DFT results

GaAlAs2 (P-4m2) doped with silicon to 3.4×10²⁰ cm⁻³ (1.56% of the arsenic sites), ordered alloy, periodic array of neutral dopants, at the undoped r2SCAN lattice, no spin-orbit coupling; TASK on r2SCAN geometries (remark: not checked against measurements); E_VBM − EF of the pure host at equal hole concentration with a homogeneous compensating background charge: 0.126 eV
GaAs (F-43m) with Ca on 1.56% of the Ga sites (3.4×10²⁰ cm⁻³), periodic array of neutral dopants, at the undoped r2SCAN lattice, no spin-orbit coupling; TASK on r2SCAN geometries (remark: not checked against measurements); Fermi level depth below the valence band maximum (undoped host, rigid-band approximation, same hole concentration): 0.151 eV; D(EF) for rigid bands of the pure host at matched hole density: 3.5e+21 per eV per cm³
crystalline BP (F-43m) containing 6.25 Si_P impurities per hundred P sites (2.7×10²¹ cm⁻³), periodic array of neutral dopants, at the undoped r2SCAN lattice, no spin-orbit coupling; LAK on r2SCAN geometries (remark: not checked against measurements); E_VBM − EF of the pure host at equal hole concentration with a homogeneous compensating background charge: 0.554 eV
C-substituted BAs (F-43m, 1.56% C occupancy on the As site, 5.7×10²⁰ cm⁻³), periodic array of neutral dopants, at the undoped r2SCAN lattice, no spin-orbit coupling; TASK on r2SCAN geometries (remark: not checked against measurements); Fermi level depth below the valence band maximum (undoped host, rigid-band approximation, same hole concentration): 0.285 eV; D(EF) for rigid bands of the pure host at matched hole density: 3.1e+21 per eV per cm³